Simulation summary

Al5In2As5Sb2 [Cm] by r2SCAN+rVV10 -> calculated widest gap near the Fermi level 0.916 eV, calculated gap between filled and empty levels 0.916 eV
NiRuMo(010) [P2_1/m], t_film = 10.6 Å by DFT (PBEsol) -> work function 4.91 eV
Nb6Ti2Zr(100) [C2/m], t_film = 9.6 Å by WC (remark: doubtful: it includes the strain energy of another functional's geometry) -> surface energy 2.66 J/m2
barium chromate(001) [Cmcm], t_film = 7.9 Å by PET-MAD-S 1.6 (machine-learned potential) -> surface energy 0.28 J/m2
GaRuMg [Amm2] by DFT (PBEsol) -> volume 14.6 Å³/atom
Y8Sb3PTe4 [R-3m], neutral Te vacancy (site 1 of 2), 32-atom cell, from the pure elements by DFT-LDA (remark: doubtful: it includes the strain energy of another functional's geometry) -> formation energy 4.10 eV
ordered Na0.5Li0.5TaS2 [P-3m1] by SevenNet-0 (machine-learned potential) (remark: without LO-TO splitting) -> highest zone-center phonon 381 cm-1
ordered Hf0.8Zr0.2S1.6Te0.4 [C2/m], freestanding sheet, 1L by r2SCAN meta-GGA -> electron affinity 4.99 eV
In4Y3Sr [P4/mmm], neutral In vacancy (VIn), cell size N_atoms = 32 by optB88-vdW -> density of states within about 0.4 eV of the Fermi level 0.681 states/eV per atom
SrPd4Bi2 [P42/mnm], (001) surface, 10.9 Å film by r2SCAN meta-GGA -> work function 3.87 eV
Sn2Ir2Ba(100) [I4/mmm], t_film = 6.7 Å by DFT (PBEsol) -> work function 3.51 eV
HfSrP2(11-20) [R3m], t_film = 11.5 Å by HSE06 hybrid DFT (remark: doubtful: it includes the strain energy of another functional's geometry) -> surface energy 0.95 J/m2
MgCu2SiSe4 [Pmn21], B substituting for Cu, 1 in 8 by HSE06 hybrid DFT -> substitution energy 3.64 eV
Bi2AgRuO6 [R3] by BLYP+U -> largest spin moment on one atom 0.647 μB
NiMn2O8, substitutional Tc impurity at the Mn site (TcMn) in a sheet, 1 out of 6 by r2SCAN meta-GGA -> substitution energy -1.55 eV
SnSrS2(010) [P2_1/m], t_film = 4.1 Å by PBEsol+D3(BJ) -> calculated band gap 1.84 eV
ordered Sb2Se0.5Te2.5 [Imm2] by SG4 (remark: doubtful: it includes the strain energy of another functional's geometry) -> formation energy -0.02 eV/atom
ZnCu2SiSe2Te2 [C2], substitutional B impurity at the Si site (BSi), 1 out of 4 by r2SCAN meta-GGA -> calculated widest gap near the Fermi level 0.831 eV, calculated gap between filled and empty levels 0.000 eV
Mg2RuCoSb2 [C2/c], Cu substituting for Co, 1 in 4 by DFT (PBEsol) -> density of states within about 0.4 eV of the Fermi level 0.574 states/eV per atom, spin polarisation near the Fermi level -0.09 %, net spin moment of the cell 0.222 μB, largest spin moment on one atom 0.123 μB
Al2In6N5P3 [P1], substitutional Ge impurity at the Al site (GeAl) (next to 1 N), 1 out of 4 by HSE06 hybrid DFT (remark: doubtful: it includes the strain energy of another functional's geometry) -> substitution energy 2.17 eV
BaCaZnNSb [P21/m] by optB88-vdW (remark: doubtful: it includes the strain energy of another functional's geometry) -> energy of mixing from Ca2ZnNSb and Ba2ZnNSb in the P21/m structure -13.03 meV/atom
iron tetranitride(110) [P-1], t_film = 7.1 Å by MVS -> density of states within about 0.2 eV of the Fermi level 0.366 states/eV per atom, spin polarisation near the Fermi level -40.02 %, largest spin moment on one atom 3.440 μB
ordered In0.5Al0.5S [Ima2] by DFT (PBEsol) -> formation energy -0.79 eV/atom
AuAgC4N4 [P2/c], Se substituting for N (site 2 of 2), 1 in 16 by HSE06 hybrid DFT -> calculated gap between filled and empty levels 1.286 eV, net spin moment of the cell 1 μB, largest spin moment on one atom 0.205 μB